Computed values

CaMg3 (space group Fm-3m); PET-OMAD-S (machine-learned potential); longitudinal wave velocity of the polycrystalline aggregate 5.243 km/s; polycrystalline transverse sound velocity 2.900 km/s; Debye temperature from elastic wave velocities 327.7 K
Zr2MoPd (space group Fm-3m); PET-OMat-S (machine-learned potential); longitudinal wave velocity of the polycrystalline aggregate 5.069 km/s; polycrystalline transverse sound velocity 2.541 km/s; Debye temperature from elastic wave velocities 320.8 K